We ran GW (G0W0 from HSE06) on stannite-type Cu2CdSiTe4 ((110) plane strained biaxially by +1%) and found that its calculated minimum direct band gap is 1.192 eV.
We ran r²SCAN on AuPdSb (space group F-43m) (remark: without LO-TO splitting) and found that its highest Γ-point phonon frequency is 152 1/cm.
We ran AM05+SOC on Bi2O2Te (bismuth oxytelluride) (space group I4/mmm) (uniaxial strain ε = +2% along [001]) and found that its near-Fermi-level density of states (DOS, window half-width ≈ 0.2 eV) is 0.102 states/eV per atom.
We ran vdW-DF3-opt1 on CaMgSi (calcium magnesium silicide) (space group P4/nmm) and found that its near-Fermi-level density of states (DOS, window half-width ≈ 0.2 eV) is 0.113 states/eV per atom.